Computed values

Ba<sub>2</sub>BiO<sub>3</sub>I (R-3) / hybrid DFT (HSE06) / theoretical band gap E<sub>g</sub> 4.59 eV
CaMnTeO<sub>6</sub> (P6<sub>3</sub>22) / r2SCAN+U / formation enthalpy -2.04 eV/atom
HfSnO<sub>4</sub> (P2/c) / hybrid DFT (HSE06) / cell volume per atom 12.1 Å³ per atom
NiMnO<sub>2</sub>F<sub>2</sub> (Cmmm) / r2SCAN+rVV10 / theoretical minimum direct energy gap 0.89 eV